Computed values

Task: estimate the r²SCAN-D4/SMD//B3LYP-D4 result for the aqueous cleavage of the Si-Br bond of Si(SiH3)3-Br (a cluster model of silicon after a halogen's etch) by HO2⁻ (keeping its O-O bond) (3 further explicit waters, etchant at 1 mol/L, associative path) (remark: this method missed its lab check; the change with temperature is unreliable; rough, as its top isn't a saddle).
Answer: log10 k (Eyring, per bond, k in s⁻¹, 80 °C, 1 M etchant) 6.8

Q: What does PBE0-D3(BJ)/SMD//B3LYP-D4 give for the scission of the Si–Si bond in the Si native oxide model cluster SiH(OSiH3)2-SiH3 by aqueous OH⁻ (3 further explicit waters, etchant at 1 mol/L, associative path) (remark: this method missed its lab check; the change with temperature is unreliable; rough, as its top isn't a saddle)?
A: The log10 k (Eyring, per bond, k in s⁻¹, 80 °C, 1 M etchant) is 5.1.

Task: estimate the DLPNO-CCSD(T)/CBS//B3LYP-D4 plus ωB97M-V/SMD solvation result for HF2⁻-mediated Ge–Si bond scission in the SiGe model cluster GeH2(SiH3)-SiH3 in water (3 further explicit waters, etchant at 1 mol/L, direct path with no adduct) (remark: this method missed its lab check; the change with temperature is unreliable; ωB97M-V's barriers for Ge and SiGe are far above those from measured etch rates).
Answer: log10 k (Eyring, per bond, k in s⁻¹, 80 °C, 1 M etchant) -14.8

Task: estimate the ωB97M-V/C-PCM//B3LYP-D4 result for the cleavage of the Si–N bond of the silicon nitride cluster model Si(OH)3-N(SiH3)2 by H2SO4 in aqueous solution (3 further explicit waters, etchant at 1 mol/L, its parts already together, associative path) (remark: this method missed its lab check; the change with temperature is unreliable; ωB97M-V's Si-N barriers are far below those from measured etch rates).
Answer: log10 of the Eyring rate constant per bond (s⁻¹) at 80 °C and 1 M preassociated etchant 6.9 and log10 of the Eyring rate constant per bond (s⁻¹) at 160 °C and 1 M preassociated etchant 6.1

Task: estimate the LC-ωPBE-D3(BJ)/SMD//B3LYP-D4 result for the aqueous-phase peracetic acid oxidation of the Ge-Si bond in a GeH(SiH3)F-SiH3 cluster representing SiGe (3 further explicit waters, etchant at 1 mol/L, multistep oxidation) (remark: this method missed its lab check; the change with temperature is unreliable; ωB97M-V's barriers for Ge and SiGe are far above those from measured etch rates).
Answer: log10 k (Eyring, per bond, k in s⁻¹, 80 °C, 1 M etchant) -4.8

Task: estimate the ωB97M-V/C-PCM//B3LYP-D4 result for the reaction Si(SiH3)(OH)F-SiH3 + F⁻ (Si-Si cleavage, aqueous, Si cluster model) (3 further explicit waters, etchant at 1 mol/L, associative path) (remark: this method missed its lab check; the change with temperature is unreliable).
Answer: log10 k (Eyring, per bond, k in s⁻¹, 80 °C, 1 M etchant) 6.0

Q: What does ωB97M-V/C-PCM//B3LYP-D4 give for the H2O2-induced oxidation in water of the Ga–As linkage in a Ga(OH)2(H2O)–AsH2 cluster representing GaAs (1 further explicit water, etchant at 1 mol/L, multistep oxidation) (remark: this method missed its lab check; the change with temperature is unreliable; B3LYP-D4 and ωB97M-V disagree, so the saddle may be misplaced; probably too high, as this functional overestimates saddles with a long O-O bond; the metal has fewer neighbors than in many solids, so may react far more easily than its film; the metal may hold too few waters; ωB97M-V's barriers on metals are below measured ones)?
A: The log10 k (Eyring, per bond, k in s⁻¹, 80 °C, 1 M etchant) is -5.4.

Task: estimate the PBE0-D3(BJ)/SMD//B3LYP-D4 result for the cleavage of the Si–N bond of the silicon nitride cluster model Si(OH)3-N(SiH3)2 by HCl in aqueous solution (3 further explicit waters, etchant at 1 mol/L, its parts already together, direct path with no adduct) (remark: this method missed its lab check; the change with temperature is unreliable; ωB97M-V's Si-N barriers are far below those from measured etch rates).
Answer: log10 of the Eyring rate constant per bond (s⁻¹) at 80 °C and 1 M preassociated etchant 2.0

Task: estimate the PBE0-D3(BJ)/SMD//B3LYP-D4 result for the wet-etch step in which aqueous F⁻ breaks the Si-Sn bond of the SiGeSn cluster model SiH3-SnH3 (3 further explicit waters, etchant at 1 mol/L, associative path) (remark: this method missed its lab check; the change with temperature is unreliable).
Answer: log10 k (Eyring, per bond, k in s⁻¹, 80 °C, 1 M etchant) 1.7

Q: What does DLPNO-CCSD(T)/CBS//B3LYP-D4 plus ωB97M-V/SMD solvation give for the aqueous oxidation of the Ge-H bond of Ge(OH)3-H by HO2⁻ (3 further explicit waters, etchant at 1 mol/L, multistep oxidation) (remark: this method missed its lab check; the change with temperature is unreliable; ωB97M-V's barriers for Ge and SiGe are far above those from measured etch rates)?
A: The log10 k (Eyring, per bond, k in s⁻¹, 80 °C, 1 M etchant) is -1.8.

Q: What does LC-ωPBE-D3(BJ)/SMD//B3LYP-D4 give for the aqueous cleavage of the Ge-Cl bond of Ge(OH)3-Cl by HF with H3O⁺ (3 further explicit waters, etchant at 1 mol/L, its parts already together, associative path) (remark: this method missed its lab check; the change with temperature is unreliable)?
A: The log10 of the Eyring rate constant per bond (s⁻¹) at 80 °C and 1 M preassociated etchant is 3.3.

Q: What does PBE0-D3(BJ)/SMD//B3LYP-D4 give for water-induced Si–O bond scission in aqueous Si(OSiH3)3-OSiH3 (a molecular model of SiO2) (3 further explicit waters, in pure water, associative path) (remark: this method missed its lab check; the change with temperature is unreliable)?
A: The decadic logarithm of the Eyring–Polanyi rate per bond in s⁻¹ at 80 °C in neat water is -1.8 and the decadic logarithm of the Eyring–Polanyi rate per bond in s⁻¹ at 160 °C in neat water is -1.1.

Q: What does ωB97M-V/C-PCM//B3LYP-D4 give for the cleavage of the Si–Si bond in the Si cluster model Si(SiH3)F2-SiH3 by H3PO4 in water (3 further explicit waters, etchant at 1 mol/L, associative path) (remark: this method missed its lab check; the change with temperature is unreliable)?
A: The log10 k (Eyring, per bond, k in s⁻¹, 80 °C, 1 M etchant) is -4.1 and the log10 k (Eyring, per bond, k in s⁻¹, 160 °C, 1 M etchant) is -2.9.

Task: estimate the r²SCAN-D4/SMD//B3LYP-D4 result for the reaction in which aqueous peracetic acid oxidizes the germanium–hydrogen bond of the Ge(SiH3)2(OH)-H cluster model for SiGe (3 further explicit waters, etchant at 1 mol/L, one-step oxidation) (remark: this method missed its lab check; the change with temperature is unreliable; B3LYP-D4 and ωB97M-V disagree, so the saddle may be misplaced; ωB97M-V's barriers for Ge and SiGe are far above those from measured etch rates).
Answer: log10 k (Eyring, per bond, k in s⁻¹, 80 °C, 1 M etchant) 2.5

Task: estimate the LC-ωPBE-D3(BJ)/SMD//B3LYP-D4 result for the aqueous oxidation of the Si-Si bond of Si(SiH3)(OH)2-SiH3 (a cluster model of silicon) by peracetic acid (3 further explicit waters, etchant at 1 mol/L, multistep oxidation) (remark: this method missed its lab check; the change with temperature is unreliable).
Answer: log10 k (Eyring, per bond, k in s⁻¹, 80 °C, 1 M etchant) -2.7

Q: What does LC-ωPBE-D3(BJ)/SMD//B3LYP-D4 give for the OH⁻-induced splitting of the Si–N bond of the water-solvated silicon nitride cluster Si(OH)3-NH2 (4 further explicit waters, etchant at 1 mol/L, associative path) (remark: this method missed its lab check; the change with temperature is unreliable; ωB97M-V's Si-N barriers are far below those from measured etch rates)?
A: The log10 k (Eyring, per bond, k in s⁻¹, 80 °C, 1 M etchant) is 4.3.